Calculated properties

formula	symmetry	case	functional	calculated maximum gap around the Fermi energy [eV]	calculated energy gap between occupied and unoccupied states [eV]	net μ_spin per cell [μ_B]	maximum local spin moment [μ_B]
magnesium sulfate	I-4	vanadium substitutional on S, site fraction 1/4	HSE06	4.310	0.944	1	0.265